{"compound": "TaMn2", "space_group": "P63/mmc", "method": "r²SCAN", "logarithmic derivative of the magnetic moment with respect to volume": 2.13, "bulk modulus [GPa]": 118}
{"compound": "Y2PtGeSi", "space_group": "C2/m", "method": "r²SCAN", "logarithmic derivative of the magnetic moment with respect to volume": -4.02, "bulk modulus [GPa]": 101}